Calculated properties

1. GaBF$_{4}$ in I$\bar{4}$2m, #121: r2SCAN (remark: has imaginary modes; without LO-TO splitting) maximum zone-center phonon frequency (no LO-TO splitting) 1025 cm^-1
2. ilmenite-type zinc tin trioxide in R$\bar{3}$, #148: r2SCAN ε(0) 13.8